Task: estimate the r2SCAN result for a NiZnS4(010) slab in P21/c (11.4 Å thick film).
Answer: work function φ 4.92 eV

Q: What does PBEsol give for a (010) thin film of FeCoB2 (slab thickness of about 8 Å, indexed in the ordered cell, Fe atoms nearest the surface replaced with Mn)?
A: The work function φ is 4.63 eV.

Q: What does optB86b-vdW give for a ZrPtSi2(010) slab in Pmn21 (11.5 Å thick film)?
A: The work function φ is 3.87 eV.

Q: What does PBE+D3(BJ) give for an ultrathin sheet of FeCoO4 in P2/m (layer count 1)?
A: The work function φ is 7.51 eV.

Q: What does PBE give for the (11-20) surface of MoN in P63/mmc (5.7 Å film)?
A: The work function φ is 4.19 eV.
Experiment gives MoN (phase not stated) a work function of 5.33 eV (capacitor top electrode material).

Task: estimate the PBE result for a VMoPt4(100) slab in C2/m (8.4 Å thick film).
Answer: work function φ 5.30 eV

Task: estimate the PBE result for a NbAsP(100) slab in C2/m (4.0 Å thick film).
Answer: work function φ 4.37 eV

Task: estimate the PBEsol result for a fluorite-type ScH2(110) slab in Fm-3m (6.7 Å thick film).
Answer: work function φ 2.22 eV